Simulation summary

Hg2PbSiAs4 in I-42m was studied in SCAN (remark: doubtful: it includes the strain energy of another functional's geometry), where its heat of formation equals 0.06 eV atom⁻¹. Ga3BiTe2 in I4/mmm was studied in MACE-MPA-0 (machine-learned potential), where its heat of formation equals -0.15 eV atom⁻¹. Rh4Co5 in I4/mmm was studied in PET-OMat-S (machine-learned potential), where its heat of formation equals 0.07 eV atom⁻¹. Within GGA-PBEsol, ThTeF2 in Pmmn is found to have a heat of formation of -3.00 eV atom⁻¹. Within GAM, Nb3S2Te4 in P3m1 (remark: doubtful: it includes the strain energy of another functional's geometry) is found to have a heat of formation of -0.22 eV atom⁻¹. BiZnPTe in R-3m was studied in HSE06+D3(BJ) (remark: doubtful: it includes the strain energy of another functional's geometry), where its heat of formation equals -0.14 eV atom⁻¹. Within WC, Rh8Al5Ga3 in P1 (P1 order with 58% unlike pairs) (remark: doubtful: it includes the strain energy of another functional's geometry) is found to have a heat of formation of -0.81 eV atom⁻¹. Within SevenNet-l3i5 (machine-learned potential), CaPdSe2O6 in C2/c is found to have a heat of formation of -1.27 eV atom⁻¹. Within PET-OMat-S (machine-learned potential), Zn2SnGeS6 in R3 (remark: doubtful: it includes the strain energy of another functional's geometry) is found to have a heat of formation of -0.37 eV atom⁻¹. Within HSE, Hg3STe2 in C2 (C2 order with 48% unlike pairs) is found to have a heat of formation of -0.19 eV atom⁻¹. NaNbWO6 in P-42_1m was studied in GGA-PBEsol, where its heat of formation equals -2.42 eV atom⁻¹. CsCuSe in Cmcm was studied in GGA-PBEsol, where its heat of formation equals -0.69 eV atom⁻¹. Hf4Co2Cu in R-3m was studied in r²SCAN+rVV10 (remark: doubtful: it includes the strain energy of another functional's geometry), where its heat of formation equals -0.12 eV atom⁻¹. La2Pd3CuIn4 in P-4m2 was studied in rMS-RPBEl (remark: doubtful: it includes the strain energy of another functional's geometry), where its heat of formation equals -0.61 eV atom⁻¹. Within DFT-LDA, V2Al in Fmmm (remark: doubtful: it includes the strain energy of another functional's geometry) is found to have a heat of formation of -0.13 eV atom⁻¹. Pb2HfTiO6 in Fm-3m was studied in rSCAN (remark: doubtful: it includes the strain energy of another functional's geometry), where its heat of formation equals -2.71 eV atom⁻¹. Within DFT-LDA, Ti3CrC4 in R-3m (remark: doubtful: it includes the strain energy of another functional's geometry) is found to have a heat of formation of -0.66 eV atom⁻¹. Cu2Si2PBi3 in C2 was studied in WC (remark: doubtful: it includes the strain energy of another functional's geometry), where its heat of formation equals 0.29 eV atom⁻¹. Within rev-vdW-DF2, Au2N4TeSe in P-1 (P-1 order with 67% unlike pairs) (remark: doubtful: the cell isn't fully relaxed) is found to have a heat of formation of 0.01 eV atom⁻¹. Sc2Se3 in Immm was studied in r²SCAN+SOC (remark: doubtful: it includes the strain energy of another functional's geometry), where its heat of formation equals -1.48 eV atom⁻¹. Pb5SiC4 in Cm was studied in GGA-PBEsol, where its heat of formation equals 0.74 eV atom⁻¹. Within r²SCAN, copper(II) hexafluorozirconate in I4/m (remark: doubtful: it includes the strain energy of another functional's geometry) is found to have a heat of formation of -3.14 eV atom⁻¹. ScRhH6 in R-3m was studied in RPA@r²SCAN, where its heat of formation equals -0.18 eV atom⁻¹. Co4Ag3 in I4/mmm was studied in GGA-PBEsol, where its heat of formation equals 0.25 eV atom⁻¹. Within DFT-LDA, Sc3CoAg2 in P4/mmm (remark: doubtful: it includes the strain energy of another functional's geometry) is found to have a heat of formation of -0.35 eV atom⁻¹. Within OFR2, In2Ga2PSb3 in P3m1 is found to have a heat of formation of -0.12 eV atom⁻¹. Within DFT-LDA, Ti2CrRu in Fm-3m (remark: doubtful) is found to have a heat of formation of -0.33 eV atom⁻¹. BaMnAs in P4/nmm was studied in MACE-MPA-0 (machine-learned potential) (remark: doubtful: it includes the strain energy of another functional's geometry), where its heat of formation equals -0.48 eV atom⁻¹. La3Cu2Zn4 in C2/m was studied in r²SCAN+D3(BJ)-ATM, where its heat of formation equals -0.29 eV atom⁻¹. Sr4TaVN2O6 in Amm2 was studied in r²SCAN, where its heat of formation equals -2.71 eV atom⁻¹. IrCoCu2Al6 in P-3m1 (P-3m1 order with 0% unlike pairs) was studied in r²SCAN, where its heat of formation equals -0.52 eV atom⁻¹. SnHg2Cd3Se6 in C2 was studied in r²SCAN, where its heat of formation equals -0.45 eV atom⁻¹.